formula & space group & case & theory & remark & result \\
\hline
beta-Si3N4 & P63/m & As on N's site, on the N site with 3 Si neighbours at a mean 1.74 Å, net spin 0 μB at charge -2 and 1 μB at charge -3 & HISS & it has rearranged away from the named sites; one charge is never the lowest (negative U); this method missed its lab check & transition level above valence band (-2/-3) 6.08 eV; transition level below conduction band (-2/-3) 0.54 eV \\
Sn(OtBu)4 adsorbed on bare Cu(111) & - & coverage 0.67 per nm², intact & r2SCAN+rVV10 & partly dissociated, with a bond stretched by over 18%; at best metastable, as a reacted form is lower in r2SCAN+rVV10 & deformation energy of the surface 0.26 eV; deformation energy of the adsorbate 3.67 eV; interaction energy of the deformed adsorbate and surface -6.17 eV; nonlocal dispersion term of the adsorption energy -1.54 eV \\
the aqueous cleavage of the Si-O bond of Si(OH)3-OSi(OH)3 (a cluster model of SiO2) by water (helped by NH4⁺) & - & 3 further explicit waters, etchant at 1 mol/L, associative path & ωB97M-V/SMD//B3LYP-D4 & this method missed its lab check; the change with temperature is unreliable & Gibbs energy barrier at 80 °C (largest rise from the reactants or any minimum reached first) 97.4 kJ/mol; log10 of the Eyring rate per bond in s⁻¹ (80 °C, 1 mol/L of etchant) -1.5 \\
the reaction CH2CCHC(CH2)O* → CH2CCHCCH2* + O* on Ni/Si-terminated NiSi(010) (axes b < a < c) & - & - & harmonic transition-state theory on rev-vdW-DF2 & this method missed its lab check on barriers & log10 of the forward rate constant in s⁻¹ (200 °C) 3.0; log10 of the forward rate constant in s⁻¹ (300 °C) 4.8; log10 of the forward rate constant in s⁻¹ (400 °C) 6.0; log10 of the backward rate constant in s⁻¹ (300 °C, per site at unit coverages) -3.6 \\
non-crystalline Hf$_2$Si$_2$O$_5$N$_2$ & - & reaction Hf-O + H2O → Hf-OH + H-O of one molecule with one Hf-O bond, lowest identified by screening such bonds & r2SCAN+rVV10 & barely checked against measurements; a learned potential made the glass; probably about 0.2 eV too low, to judge by coupled cluster on molecules; the search is unsure in glasses with a metal; the attacked bond doesn't fully break & transition-state energy (relative to the free gas and the empty glass) -1.05 eV \\
amorphous In-Ga-Zn oxide (In:Ga:Zn = 1:1:4) & - & H atom (of a hydroxyl; nearest O at 0.987 and 1.90 Å; its O has Zn at 2.05 Å (which has 4 O), Zn at 2.05 Å (4 O), Zn at 2.15 Å (4 O)) at interstitial H (charge +1; as a hydroxyl; nearest metals Zn at 2.5 Å, Zn at 2.5 Å, Zn at 2.6 Å, Zn at 2.7 Å and Ga at 3.2 Å) & HSE06 on r2SCAN geometries & such values missed their lab check, which had only other elements; a learned potential made the glass & quadrupole coupling C_Q of ²H 0.233 MHz; field-gradient asymmetry η 0.02 \\
a free-standing (011) film of 8 cation layers cut from polar orthorhombic (Pca21) ZrO2 & - & polar axis c, bare, faces named by its polarization as cut & r2SCAN+rVV10 & not checked against measurements; the film left that phase as it relaxed, and what it became depends on the search & excess stress per face along the cell's 5.27 Å edge (positive if tensile) -4.01 N/m; excess stress per face perpendicular to the cell's 5.27 Å edge (positive if tensile) 8.88 N/m; magnitude of the shear excess stress per face along the cell's 5.27 Å edge 0.02 N/m \\
Ti$_2$AlC & P6$_3$/mmc, #194 & Co interstitial & HSE06 on r2SCAN geometries & - & magnetic moment of Co 1.62 μB \\